DFT results

A nearest-neighbor Be_{Ga}–O_{As} pair in zincblende GaAs [F-43m, No. 216] (charge -1, spin 1/2, about Cs symmetry, nucleus: As with 4 Ga at 2.46 Å, 6.21 Å from the atom with the most spin, mean of 2 alike) was studied in PBEsol on HSE06 geometries (remark: this charge is never the stable one; the isotropic part lacks core polarization; in a test radical the isotropic part was over 25% off the all-electron value), where its ⁷⁵As isotropic hyperfine coupling constant a_iso equals 65.0 MHz and its ⁷⁵As anisotropic hyperfine constant b (A∥ = a + 2b) equals 4.94 MHz.

As on N's site next to F on N's site in wurtzite GaN [P63mc] (charge +1, spin 1/2, about C1 symmetry, nucleus: As with 4 Ga at 2.27 to 2.31 Å, part of the defect, 2.28 Å from the atom with the most spin) was studied in HSE (remark: this charge is never the stable one; the isotropic part lacks core polarization; in a test radical the isotropic part was over 25% off the all-electron value), where its ⁷⁵As isotropic hyperfine coupling constant a_iso equals 30.1 MHz and its ⁷⁵As anisotropic hyperfine constant b (A∥ = a + 2b) equals 10.2 MHz.